First-principles data

## Si–O bond-breaking reaction of the SiO2 model cluster Si(OSiH3)(OH)2-OSiH3 with AcOH in water, 3 added explicit waters, c(etchant) = 1 mol/L, along the associative path
r²SCAN-D4/SMD//B3LYP-D4 results
remark: this method missed its lab check; the change with temperature is unreliable
decadic logarithm of the Eyring–Polanyi rate per bond in s⁻¹ at 80 °C with etchant at 1 mol dm⁻³: -0.2

## the aqueous cleavage of the Si-Ge bond of Si(SiH3)2(OH)-GeH3 (a cluster model of SiGe) by HF2⁻, 3 further explicit waters, etchant at 1 mol/L, associative path
LC-ωPBE-D3(BJ)/SMD//B3LYP-D4 results
remark: this method missed its lab check; the change with temperature is unreliable; rough, as its top isn't a saddle; ωB97M-V's barriers for Ge and SiGe are far above those from measured etch rates
decadic logarithm of the Eyring–Polanyi rate per bond in s⁻¹ at 80 °C with etchant at 1 mol dm⁻³: -1.4

## aqueous Sn(OH)3-OSn(OH)3 + H2PO4⁻ reaction (Sn–O cleavage, SnO2 cluster model), 3 additional explicit water molecules, 1 M etchant, pathway in which the metal first binds the incoming group
r²SCAN-D4/SMD//B3LYP-D4 results
remark: this method missed its lab check; the change with temperature is unreliable; the metal has fewer neighbors than in many solids, so may react far more easily than its film; the metal may hold too few waters; ωB97M-V's barriers on metals are below measured ones; forms with a further bridge, which can be much lower, were left out
decadic logarithm of the Eyring–Polanyi rate per bond in s⁻¹ at 80 °C with etchant at 1 mol dm⁻³: 6.8
decadic logarithm of the Eyring–Polanyi rate per bond in s⁻¹ at 160 °C with etchant at 1 mol dm⁻³: 7.8

## cleavage of the Si–H bond in the silicon cluster model Si(SiH3)3–H by H3PO4 in aqueous solution, adduct-free direct pathway, 1 M etchant, 3 added explicit waters
PBE0-D3(BJ)/SMD//B3LYP-D4 results
remark: this method missed its lab check; the change with temperature is unreliable
decadic logarithm of the Eyring–Polanyi rate per bond in s⁻¹ at 80 °C with etchant at 1 mol dm⁻³: -5.0
decadic logarithm of the Eyring–Polanyi rate per bond in s⁻¹ at 160 °C with etchant at 1 mol dm⁻³: -3.3